First-principles data

| Compound | Space group | Case | Functional | Remark | Result |
|---|---|---|---|---|---|
| CCHC on Ru(0001) with 9.8 preadsorbed O atoms per nm² | - | 1.02 nm² cell | RPBE//rev-vdW-DF2 | the same calculation in rev-vdW-DF2 missed its lab check on clean surfaces | formation energy relative to CH4(g) and H2(g) 5.60 eV; change in E_ads with respect to the pristine surface (positive = less strongly bound) 1.30 eV |
| alpha-Ta | - | r2SCAN structure | r2SCAN with spin–orbit coupling + Boltzmann transport with a constant relaxation time | the same calculation in r2SCAN missed its lab check on Hall coefficients for a constant mean free path | low-field ordinary Hall constant at 295 K (positive if hole-like) 0.756 ×10⁻¹⁰ m³/C |
| Ga2PdLu | Cmcm, orthorhombic | r2SCAN structure, axes a < c < b | r2SCAN | - | ballistic-limit conductance per cross-sectional area, current crossing the (111) plane 0.516 ×10¹⁵ S/m² |
| reaction Cu(acac)2* → Cu(acac)* + acac* on Al-terminated θ-CuAl2(001) precovered with 1.1 acac per nm² | - | 1.83 nm² cell, acac: acetylacetonate | RPBE//rev-vdW-DF2 | the barrier may be far too high, as the path may not begin at the reactant's lowest pose; the surface itself rearranges; the clean surface's value is doubtful; it binds differently on the clean surface | change in transition-state energy from the clean surface, with both energies relative to the gas 0.95 eV |